Calculated properties

Within r2SCAN+rVV10, the reaction GaMe3 → GaMe2* + Me* (GaMe3 = trimethylgallium) at a full inhibitor layer of butanethiol (bound by BuSH → C4H9S* + ½ H2; 5.6 per nm²) on pristine TiN(100) (1.78 nm² supercell) (remark: not checked against measurements; from a constrained structure, not a true saddle; its electronic state is in doubt; the inhibitors move aside, over an unknown barrier; the reference layer relaxed to a lower form) is found to have an activation barrier from the adsorbed state of 3.37 eV.